Calculated properties

Compound; Symmetry; Case; Functional; Remark; Result; experiment
KPdAu3C6N6; P312, No. 149; -; DFT (r2SCAN); doubtful: a missing or small moment may come from starting with too little spin, or none; DOS within ~0.4 eV of EF 0.329 states/eV per atom; -
LaPdAl; C2/m, No. 12; -; OFR2; -; DOS within ~0.2 eV of EF 0.522 states/eV per atom; -
MnZn; P4/mmm; spins up-up-down; PBEsol+SOC; -; net spin moment 0.43 μB/atom; -
Mg5Hg2Se3Te4; R3m, No. 160; -; PET-OMat-S+D3(BJ) (machine-learned potential); without LO-TO splitting; highest phonon wavenumber at q = 0 (without LO–TO splitting) 296 1/cm; -
Li2PtIn; F-43m, No. 216; -; PET-OMat-S (machine-learned potential); -; "Hill shear modulus 20.17 GPa; E_VRH 55.28 GPa; C11 80.65 GPa; C12 66.40 GPa; C44 39.16 GPa; VRH Poisson's ratio 0.370"; -
TiNi2; Immm, No. 71; -; MEAM (force field); doubtful: it relaxed to a cell whose proportions differ from the given one's by over 8%; "Hill shear modulus 58.81 GPa; E_VRH 154.3 GPa; VRH Poisson's ratio 0.312"; -
Ca2CdPSb; Cmc2_1, No. 36; +1% [100] uniaxial strain, lateral dimensions fixed; DFT-PBEsol; -; "directionally averaged hole effective mass (harmonic mean) 0.503 mₑ; E_strained − E_unstrained 0.689 meV per atom; applied uniaxial stress (σ > 0 for tension) 1.031 GPa"; -
Ta2Nb2VN5; P-6m2, No. 187; biaxial ε∥ = -1.5%, (0001) plane; DFT (r2SCAN); -; "lattice parameter a 2.872 Å; cell length c 14.24 Å; D_calc 10.91 g/cm3; average nearest-neighbor distance 2.176 Å; d_min(V–first shell) 2.111 Å; distance from V to its farthest first-shell neighbor 2.111 Å"; -
HfZrSi2As2; P4mm, No. 99; -; PET-OMAD-S (machine-learned potential); -; ΔEf -0.82 eV/atom; -
CrRhNi6; P4/mmm, No. 123; -; PET-OMat-S (machine-learned potential); -; volume 11.4 Å3/atom; -
Cr4Al3; I4/mmm, No. 139; biaxial ε∥ = +1.6%, (001) plane; TASK; -; net spin moment 1.29 μB/atom; -
CaMgYTaO6; F-43m, No. 216; -; rMS-RPBEl; -; volume 12.3 Å3/atom; -
TaNbInB; P-3m1, No. 164; -; MACE-MPA-0 (machine-learned potential); -; min. optical phonon freq. at Γ (imag. as negative) 51.91 1/cm; -
MgAs4Se8; C2/m, No. 12; -; rev-vdW-DF2; doubtful: the cells may differ in a second way, such as a distortion that only some of them made, so their differences needn't come from the stated change; DOS within ~0.4 eV of EF 0.366 states/eV per atom; -
BaSr2Co3O6; C2, No. 5; -; r2SCAN+rVV10; -; volume 15.4 Å3/atom; -
In2PbCl2Br2; C2/m, No. 12; biaxial ε∥ = -1.2%, (001) plane; r2SCAN+rVV10; -; electron effective mass m* 0.63 mₑ; -
VCd3; Pm-3m, No. 221; -; MS0; doubtful: the cell isn't fully relaxed; ΔEf 0.14 eV/atom; -
ScMn3S4; R-3m, No. 166; -; SevenNet-l3i5 (machine-learned potential); -; volume 16.9 Å3/atom; -
TiCo5; Cm, No. 8; -; DFT (LDA); -; "DOS within ~0.2 eV of EF 1.101 states/eV per atom; spin polarisation near the Fermi level -20.18 %; maximum local spin moment 1.058 μ_B"; -
RuAlO3; R-3, No. 148; -; SevenNet-0 (machine-learned potential); -; min. optical phonon freq. at Γ (imag. as negative) -103.7 1/cm; -
PbMg3SeTe3; Pmm2, No. 25; -; HLE17; -; directionally averaged hole effective mass (harmonic mean) 0.975 mₑ; -
Zn3As2; P-3m1; -; MACE-MPA-0 (machine-learned potential); -; ΔEf -0.06 eV/atom; Zn3As2 (tetragonal): formation enthalpy = -134.7 kJ/mol (298 K)
CsMg2Zn2As3; Pmmm, No. 47; -; DFT (LDA); -; computed band gap 0.74 eV; -
LaPt4Al2; I4/mmm, No. 139; -; MACE-MPA-0 (machine-learned potential); -; "Hill shear modulus 28.29 GPa; E_VRH 79.46 GPa; C11 194.9 GPa; C12 154.3 GPa; C13 72.03 GPa; C33 258.7 GPa"; -
Al2TeSe2; P1; -; DFT-PBEsol; doubtful; directionally averaged hole effective mass (harmonic mean) 0.467 mₑ; -
PtSi4; Ccce, No. 68; -; hybrid DFT (HSE06); -; DOS within ~0.2 eV of EF 0.054 states/eV per atom; -
Ta4IrRhAl6; P-3m1, No. 164; -; DFT (r2SCAN); -; "D_calc 10.73 g/cm3; average nearest-neighbor distance 2.621 Å; lattice parameter a 5.137 Å; cell length c 7.997 Å; mean distance d_avg of the 16 nearest atoms from the Ta site 2.997 Å"; -
WAgCoCu; F-43m, No. 216; -; DFT-PBEsol; -; ΔEf 0.59 eV/atom; -
KTmS2; R-3m, No. 166; -; LDA+U; doubtful: the run may have ended in a false, metastable or unconverged electronic or spin state; "DOS within ~0.2 eV of EF 1.356 states/eV per atom; spin polarisation near the Fermi level -63.41 %; maximum local spin moment 1.578 μ_B"; -
C6H18Si2Te; C2/c, No. 15; -; PBE0; -; computed band gap 5.62 eV; -
Fe4PtPd; F-43m, No. 216; uniaxially strained by +1% along [001]; DFT (LDA); -; volume 11.9 Å3/atom; -
NaAgBaFeV2O8; P3m1, No. 156; biaxial ε∥ = -1%, (0001) plane; DFT (r2SCAN); -; "E_strained − E_unstrained 1.813 meV per atom; avg. in-plane stress (+ = tension) -2.134 GPa"; -